Calculated properties

PbSr3S4 [P4/mmm, no. 123]
functional: LDA
remark: doubtful
ε∞ (isotropic average): 7.383
n∞ (orientational average): 2.717

HfPtS4 [P-3m1, no. 164]
functional: PBEsol on HSE06 bands with spin–orbit coupling
remark: doubtful
μh (300 K, directional average): 16.23 cm²/(V s)
hole mobility within the (001) plane at 300 K: 11.78 cm²/(V s)
μh,c (300 K): 25.15 cm²/(V s)

CsRb2Br3 [P-3m1, no. 164]
functional: LDA
elastic tensor component C13: 16.47 GPa
elastic tensor component C33: 22.97 GPa
elastic tensor component C44: 15.15 GPa
ν_VRH: 0.321
speed of sound (longitudinal, polycrystalline): 2.727 km s⁻¹
aggregate shear-wave velocity VS: 1.400 km s⁻¹

cubic SrCl2
functional: RPA@r2SCAN
remark: doubtful: it includes the strain energy of another functional's geometry
formation energy from the elements: -2.9 eV per atom
lab value: formation enthalpy -828.4 kJ/mol, or -2.862 eV/atom (298 K)

LaGaAl [P-6m2, no. 187]
functional: PET-OMat-S (machine-learned potential)
remark: without LO-TO splitting
top zone-centre optical mode: 318 cm⁻¹

Lu2AsTe [R3m, no. 160]
functional: SevenNet-0 (machine-learned potential)
lowest zone-centre optic mode frequency (negative when imaginary): 73.62 cm⁻¹

La2In2O2Se3S [Pmc21, no. 26]
functional: TASK
conduction-band effective mass: 0.43 m0

RbLiSe [P4/nmm, no. 129]
functional: PBEsol
volume per atom: 26 Å³ per atom

Hf2S [P63/mmc, no. 194], +2.4% biaxial strain in the (10-10) plane
functional: MACE-MPA-0 (machine-learned potential)
total energy per atom referenced to zero strain: 17.66 meV atom⁻¹
mean in-plane stress σ∥ (positive = tensile): 5.942 GPa

ZrTiCo2Cu2In2 [P-4m2], -1.6% biaxial strain in the (110) plane
functional: PET-MAD-S 1.6 (machine-learned potential)
total energy per atom referenced to zero strain: 3.262 meV atom⁻¹
mean in-plane stress σ∥ (positive = tensile): -2.200 GPa

HfTi2O [Cmmm, no. 65]
functional: LDA
computed band-gap energy: 0.0 eV

ZrRu3O8 [Immm, no. 71]
functional: HSE12s+SOC
remark: doubtful
computed direct band gap: 1.128 eV

CuAlF5 [Immm, no. 71]
functional: PBEsol
N(E) within ~0.2 eV of EF: 0.226 states/eV per atom
spin polarization ratio near the Fermi energy: -99.99 %
largest local spin magnetic moment μ_spin: 0.753 μ_B

ZrTiAu [Imma, no. 74], on the lattice of ZrTiIr
functional: r2SCAN
⟨dNN⟩: 2.731 Å
mean Au-site bond distance (CN = 12): 2.881 Å

IrPtCuAl [Pmmm]
functional: OFR2
formation energy from the elements: -0.5 eV per atom

Y2Ir2Li [Immm]
functional: PET-OMat-S (machine-learned potential)
volume per atom: 20 Å³ per atom

Pt3CuAl2 [P3m1], +3.6% biaxial strain in the (0001) plane
functional: HSE06
volume per atom: 15 Å³ per atom

V2Cr3 [I4/mmm, no. 139], -1% biaxial strain in the (110) plane
functional: PBEsol
remark: without LO-TO splitting
top zone-centre optical mode: 346 cm⁻¹

AlO [Imm2, no. 44]
functional: AFQMC
cohesive energy of the solid: 5.813 eV per atom

Na2Li2ZrO4 [C2/m]
functional: LDA
formation energy from the elements: -2.7 eV per atom

TaRhGe [F-43m]
functional: PBEsol
volume per atom: 17 Å³ per atom

PCl3 [P63, no. 173]
functional: r2SCAN+D3(BJ)
volume per atom: 29 Å³ per atom

Ba2LuPO6 [Fm-3m], +1.6% biaxial strain in the (001) plane, other dimensions held
functional: HISS+SOC
computed band-gap energy: 7.0 eV

V4Co4SiGe3 [P-43m, no. 215], at 16 GPa
functional: evGW0@PBEsol
computed direct band gap: 1.455 eV

ScLiSTe [R-3m]
functional: PBEsol
elastic tensor component C13: 36.42 GPa
elastic tensor component C33: 85.40 GPa
elastic tensor component C44: 29.10 GPa
ν_VRH: 0.345
speed of sound (longitudinal, polycrystalline): 4.361 km s⁻¹
aggregate shear-wave velocity VS: 2.122 km s⁻¹

LiLuNiSn [F-43m, no. 216]
functional: mBJ
reciprocal of the direction-averaged inverse hole effective mass: 0.242 m0

Sc4As3Se [Cmmm]
functional: PBEsol
remark: without LO-TO splitting
top zone-centre optical mode: 271 cm⁻¹

Y2SbSe [C2/m, no. 12]
functional: AM05
N(E) within ~0.4 eV of EF: 0.393 states/eV per atom

TiTe3 [P21/m, no. 11]
functional: r2SCAN-L
computed band-gap energy: 0.0 eV

GdScO2 [R-3m, no. 166]
functional: r2SCAN
G_VRH: 54.08 GPa
Young's modulus E in the Hill approximation: 140.9 GPa
elastic tensor component C11: 173.6 GPa
elastic tensor component C12: 67.25 GPa
elastic tensor component C13: 89.76 GPa
elastic tensor component C33: 262.9 GPa

tetragonal SrHfO3 [I4/mcm, no. 140], +3% biaxial strain in the (001) plane
functional: HSE06+BSE
binding energy of the first direct exciton: 0.549 eV
BSE refractive index at 589 nm: 2.125

Y2RhSi [Amm2, no. 38]
functional: PBEsol
bulk modulus B: 93 GPa